Simulation summary

When a (110)-oriented triclinic Ag2PdCoF6 surface (P-1, No. 2) (thickness t = 6.4 Å) is calculated with HSEsol, the ionization potential (IP) is 7.71 eV.
When lanthanum replacing yttrium in orthorhombic Y2Pd4InGe3 (C222, No. 21) (1 of 6 replaced) is calculated with DFT-r2SCAN, the substitution energy E_sub is -0.20 eV.
When platinum replacing germanium in L12 Ni3Ge (Pm-3m, No. 221) (1 of 8 replaced) is calculated with DFT (LDA), the D(E) averaged from about 0.4 eV below to about 0.4 eV above E_F is 1.004 states/eV per atom.
We ran DFT-HSE06 on the (100) surface of MgC2 (P42/mnm) (15.7 Å film) and found that its theoretical smallest valence-to-conduction band gap at the same k-point is 3.810 eV.
We ran DFT-PBEsol on Nb substituting for Ta in TaPt9Cu2 (P4/mmm) (1 in 4) and found that its D(E) averaged from about 0.4 eV below to about 0.4 eV above E_F is 0.869 states/eV per atom.
We ran mBEEF on a (111)-oriented cubic Ti3Te surface (Pm-3m, No. 221) (thickness t = 7.1 Å) (remark: doubtful: it includes the strain energy of another functional's geometry) and found that its γ_surf is 1.33 J m-2.
We ran DFT-HSE06 on the (010) surface of Zr2Ti3Si4 (P21/c) (13.5 Å film) and found that its workfunction is 3.17 eV.
When the (100) surface of Fe5Ir4 (I4/mmm) (7.8 Å film) is calculated with PBEsol+DMFT, the theoretical band gap E_g is 0.00 eV.